RPBE on rescaled r2SCAN geometries run on Mo (Im-3m), suspended (111)-oriented film, 0.46 nm in thickness,, 5-atomic-layer film with current flowing along [10-1] at 300 K (remark: not checked against measurements; very sensitive to the Fermi level) finished: ballistic conductance per width G/W at -0.2 eV relative to the Fermi level = 3.99 G₀/nm, ballistic conductance per width G/W at -0.1 eV relative to the Fermi level = 4.62 G₀/nm, ballistic conductance per width G/W at +0.1 eV relative to the Fermi level = 1.02 G₀/nm, ballistic conductance per width G/W at +0.2 eV relative to the Fermi level = 1.31 G₀/nm